Computed values

1. ordered CsCl0.5Br0.5 [P4mm, tetragonal], (001) biaxial strain, ε = -0.5%: DFT (PBE) electron band mass 0.34 m_0
2. fct FePt: DFT (PBE) frequency of the lowest Γ-point optical mode (negative values denote imaginary frequencies) 161.3 cm^-1
3. HfTiO4 [I-4m2], +0.5% biaxial strain in the (110) plane: DFT (LDA) (remark: doubtful) hole conductivity effective mass (directional harmonic mean) 2.443 m_0
4. RuV2WO10 [Pmn2_1, orthorhombic], (001) biaxial strain, ε = +3%: DFT (PBEsol) (remark: doubtful: the average over energy may be far from the value at the Fermi level itself, and can even change the other way) density of states within about 0.4 eV of the Fermi energy 0.276 states/eV per atom
5. ordered Ba0.5Ca0.5Hf0.5Zr0.5O3 [Pmmm, orthorhombic]: MACE-MPA-0 (machine-learned potential) frequency of the lowest Γ-point optical mode (negative values denote imaginary frequencies) -140.8 cm^-1
6. PdCuNiSn [Pmm2]: DFT (PBEsol) V/N 14.0 Å3/atom
7. face-centered cubic Pd: rev-vdW-DF2 density of states within about 0.2 eV of the Fermi energy 2.273 states/eV per atom, average Fermi velocity 2.879 10⁵ m/s, Voigt–Reuss–Hill shear modulus 49.38 GPa, E_Hill 135.9 GPa, elastic stiffness constant C11 219.3 GPa, elastic stiffness constant C12 164.0 GPa; vs observed: shear modulus 44.1 GPa (polycrystal, 293 K), Young's modulus 117 GPa (cold worked), C11 224 GPa (single crystal, 298 K), C12 176 GPa (cubic, single crystal, 298 K, adiabatic)
8. LiVCl4 [I4_1md, tetragonal]: DFT (PBEsol) net spin moment 0.33 μ_B/atom